Relaxed structures from a DFT study of these cases:
- a bilayer of SnSSe (S-Sn-Se from the bottom) on SnSSe (Se-Sn-S from the bottom) in AcB CaB stacking; sites lettered from the bottom, anions in capitals
- a bilayer of SnSSe (S-Sn-Se from the bottom) on SnSSe (Se-Sn-S from the bottom) midway between AcB CaB and AcB AbC stacking; sites lettered from the bottom, anions in capitals
- a bilayer of SnSSe (S-Sn-Se from the bottom) on SnSSe (Se-Sn-S from the bottom) in AcB BcA stacking; sites lettered from the bottom, anions in capitals
- a bilayer of SnSSe (S-Sn-Se from the bottom) on SnSSe (Se-Sn-S from the bottom) sliding from AcB CaB to AcB AbC stacking; sites lettered from the bottom, anions in capitals
- a bilayer of SnSSe (S-Sn-Se from the bottom) on SnSSe (Se-Sn-S from the bottom) with its upper layer shifted 1/6 of the cell's long diagonal from AcB BcA stacking; sites lettered from the bottom, anions in capitals
- a bilayer of SnSSe (S-Sn-Se from the bottom) on SnSSe (Se-Sn-S from the bottom) with its upper layer shifted 5/12 of the cell's long diagonal from AcB BcA stacking; sites lettered from the bottom, anions in capitals

They can include metastable forms, forms that only their symmetry keeps from distorting, and reference structures, such as a clean host or a free molecule. Many lattices were held, and may come from another functional.

A free-standing sheet (2 S, 2 Se and 2 Sn atoms), relaxed in r2SCAN+rVV10:
6
Lattice="3.2357 -1.8681 0 3.2357 1.8681 0 0 0 24" pbc="T T F"
Se 4.314 0 7.053
Sn 2.157 0 8.653
S 0 0 10.101
S 0 0 13.899
Sn 2.157 0 15.347
Se 4.314 0 16.947

A free-standing sheet (2 S, 2 Se and 2 Sn atoms), relaxed in r2SCAN+rVV10 with the layers' lateral shift held:
6
Lattice="3.2357 -1.8681 0 3.2357 1.8681 0 0 0 24" pbc="T T F"
Se 4.32 0 7.213
Sn 2.16 0 8.813
S 6.463 0 10.261
S 1.09 0 13.739
Sn 3.232 0 15.187
Se 5.385 0 16.787

A free-standing sheet (2 S, 2 Se and 2 Sn atoms), relaxed in r2SCAN+rVV10:
6
Lattice="3.2357 -1.8681 0 3.2357 1.8681 0 0 0 24" pbc="T T F"
Se 4.314 0 7.453
Sn 2.157 0 9.052
S 0 0 10.499
S 2.157 0 13.501
Sn 4.314 0 14.948
Se 0 0 16.548

A free-standing sheet (2 S, 2 Se and 2 Sn atoms), relaxed in r2SCAN+rVV10 with the layers' lateral shift held:
6
Lattice="3.2357 -1.8681 0 3.2357 1.8681 0 0 0 24" pbc="T T F"
Se 4.314 0 7.411
Sn 2.157 0 9.01
S 0.001 0 10.458
S 2.687 0 13.542
Sn 4.857 0 14.989
Se 0.545 0 16.589

A free-standing sheet (2 S, 2 Se and 2 Sn atoms), relaxed in r2SCAN+rVV10 with the layers' lateral shift held:
6
Lattice="3.2357 -1.8681 0 3.2357 1.8681 0 0 0 24" pbc="T T F"
Se 4.318 0 7.375
Sn 2.159 0 8.974
S 6.466 0 10.422
S 3.23 0 13.578
Sn 5.395 0 15.026
Se 1.082 0 16.625

A free-standing sheet (2 S, 2 Se and 2 Sn atoms), relaxed in rev-vdW-DF2:
6
Lattice="3.2545 -1.879 0 3.2545 1.879 0 0 0 24" pbc="T T F"
Se 4.339 0 7.059
Sn 2.17 0 8.683
S 0 0 10.151
S 0 0 13.849
Sn 2.17 0 15.317
Se 4.339 0 16.941

A free-standing sheet (2 S, 2 Se and 2 Sn atoms), relaxed in rev-vdW-DF2 with the layers' lateral shift held:
6
Lattice="3.2545 -1.879 0 3.2545 1.879 0 0 0 24" pbc="T T F"
Se 4.346 0 7.223
Sn 2.174 0 8.847
S 6.498 0 10.316
S 1.1 0 13.684
Sn 3.249 0 15.153
Se 5.414 0 16.777

A free-standing sheet (2 S, 2 Se and 2 Sn atoms), relaxed in rev-vdW-DF2:
6
Lattice="3.2545 -1.879 0 3.2545 1.879 0 0 0 24" pbc="T T F"
Se 4.339 0 7.482
Sn 2.17 0 9.104
S 0 0 10.574
S 2.17 0 13.426
Sn 4.339 0 14.895
Se 0 0 16.519

A free-standing sheet (2 S, 2 Se and 2 Sn atoms), relaxed in rev-vdW-DF2 with the layers' lateral shift held:
6
Lattice="3.2545 -1.879 0 3.2545 1.879 0 0 0 24" pbc="T T F"
Se 4.34 0 7.437
Sn 2.169 0 9.059
S 0.001 0 10.529
S 2.699 0 13.47
Sn 4.886 0 14.94
Se 0.552 0 16.564

A free-standing sheet (2 S, 2 Se and 2 Sn atoms), relaxed in rev-vdW-DF2 with the layers' lateral shift held:
6
Lattice="3.2545 -1.879 0 3.2545 1.879 0 0 0 24" pbc="T T F"
Se 4.345 0 7.4
Sn 2.172 0 9.023
S 6.501 0 10.493
S 3.247 0 13.507
Sn 5.426 0 14.977
Se 1.091 0 16.6

A free-standing sheet (2 S, 2 Se and 2 Sn atoms), relaxed in optB86b-vdW:
6
Lattice="3.2483 -1.8754 0 3.2483 1.8754 0 0 0 24" pbc="T T F"
Se 4.331 0 7.062
Sn 2.166 0 8.686
S 0 0 10.155
S 0 0 13.845
Sn 2.166 0 15.314
Se 4.331 0 16.938

A free-standing sheet (2 S, 2 Se and 2 Sn atoms), relaxed in optB86b-vdW with the layers' lateral shift held:
6
Lattice="3.2483 -1.8754 0 3.2483 1.8754 0 0 0 24" pbc="T T F"
Se 4.338 0 7.22
Sn 2.17 0 8.844
S 6.486 0 10.314
S 1.098 0 13.686
Sn 3.243 0 15.156
Se 5.404 0 16.78

A free-standing sheet (2 S, 2 Se and 2 Sn atoms), relaxed in optB86b-vdW:
6
Lattice="3.2483 -1.8754 0 3.2483 1.8754 0 0 0 24" pbc="T T F"
Se 4.331 0 7.472
Sn 2.166 0 9.095
S 0 0 10.566
S 2.166 0 13.434
Sn 4.331 0 14.904
Se 0 0 16.529

A free-standing sheet (2 S, 2 Se and 2 Sn atoms), relaxed in optB86b-vdW with the layers' lateral shift held:
6
Lattice="3.2483 -1.8754 0 3.2483 1.8754 0 0 0 24" pbc="T T F"
Se 4.331 0 7.429
Sn 2.165 0 9.052
S 0.001 0 10.522
S 2.694 0 13.477
Sn 4.877 0 14.947
Se 0.55 0 16.572

A free-standing sheet (2 S, 2 Se and 2 Sn atoms), relaxed in optB86b-vdW with the layers' lateral shift held:
6
Lattice="3.2483 -1.8754 0 3.2483 1.8754 0 0 0 24" pbc="T T F"
Se 4.337 0 7.392
Sn 2.167 0 9.016
S 6.489 0 10.486
S 3.241 0 13.514
Sn 5.416 0 14.984
Se 1.088 0 16.608

A free-standing sheet (2 S, 2 Se and 2 Sn atoms), relaxed in LDA:
6
Lattice="3.2009 -1.848 0 3.2009 1.848 0 0 0 24" pbc="T T F"
Se 4.268 0 7.119
Sn 2.134 0 8.722
S 0 0 10.174
S 0 0 13.826
Sn 2.134 0 15.278
Se 4.268 0 16.881

A free-standing sheet (2 S, 2 Se and 2 Sn atoms), relaxed in LDA with the layers' lateral shift held:
6
Lattice="3.2009 -1.848 0 3.2009 1.848 0 0 0 24" pbc="T T F"
Se 4.273 0 7.297
Sn 2.137 0 8.899
S 6.393 0 10.352
S 1.079 0 13.647
Sn 3.197 0 15.101
Se 5.326 0 16.704

A free-standing sheet (2 S, 2 Se and 2 Sn atoms), relaxed in LDA:
6
Lattice="3.2009 -1.848 0 3.2009 1.848 0 0 0 24" pbc="T T F"
Se 4.268 0 7.601
Sn 2.134 0 9.202
S 0 0 10.66
S 2.134 0 13.341
Sn 4.268 0 14.796
Se 0 0 16.4

A free-standing sheet (2 S, 2 Se and 2 Sn atoms), relaxed in LDA with the layers' lateral shift held:
6
Lattice="3.2009 -1.848 0 3.2009 1.848 0 0 0 24" pbc="T T F"
Se 4.269 0 7.553
Sn 2.133 0 9.154
S 0 0 10.61
S 2.652 0 13.389
Sn 4.806 0 14.845
Se 0.544 0 16.448

A free-standing sheet (2 S, 2 Se and 2 Sn atoms), relaxed in LDA with the layers' lateral shift held:
6
Lattice="3.2009 -1.848 0 3.2009 1.848 0 0 0 24" pbc="T T F"
Se 4.275 0 7.51
Sn 2.136 0 9.112
S 6.392 0 10.568
S 3.191 0 13.432
Sn 5.337 0 14.888
Se 1.074 0 16.49

A free-standing sheet (2 S, 2 Se and 2 Sn atoms), relaxed in r2SCAN+rVV10 with the layers' lateral shift held:
6
Lattice="3.2357 -1.8681 0 3.2357 1.8681 0 0 0 24" pbc="T T F"
Se 4.317 -0.008 7.307
Sn 2.158 -0.004 8.907
S 3.232 -1.856 10.355
S 3.232 0.455 13.645
Sn 5.394 0.471 15.093
Se 1.081 0.475 16.693
